Calculated properties

rev-vdW-DF2 gives CrSnInF₆ (space group P3) an electron effective mass of 1.25 electron masses.